Simulation summary

crystal	system	theory	remark	result
(0001) surface of β-Si3N4 bearing 6.0 NH2 and 6.0 NH per square nanometer	band of the bend of NH bonded to Hf and Si (one mode per cell) at the reacting site after the step N-H* + N-Hf(NH2)3* → (N)2Hf(NH2)2* + NH3 (earlier: HfCl4 binds at N-H and loses Cl as HCl, then NH3 replaces the grafted group's Cl with NH2, releasing HCl (three times)), 1.5 nm² cell	r²SCAN+rVV10	not checked against measurements; the product may have lower forms	infrared intensity (per cell, field normal to the surface) 30 km/mol
isolated Fe adatom at the A step of stepped Ag(111) (square microfacet)	-	r²SCAN+rVV10	this method missed its lab check on barriers	hopping barrier on the upper terrace 0.088 eV; hopping barrier along the step's foot 0.351 eV; barrier for descending the step by a hop, from its upper edge 0.561 eV; Ehrlich-Schwoebel barrier by a hop (descent saddle less terrace saddle) 0.497 eV; barrier for descending the step by exchange, from its upper edge 0.236 eV; Ehrlich-Schwoebel barrier by exchange (descent saddle less terrace saddle) 0.172 eV